First-principles data

When Fr2CsK3Cl6 (space group C2/m) is calculated with r2SCAN meta-GGA, the mean distance between the chlorine site and the 6 closest atoms is 3.354 Å.

We ran r2SCAN meta-GGA on BaClPtSr (space group P2_1/m) and found that its mean distance between the chlorine site and the 6 closest atoms is 3.331 Å.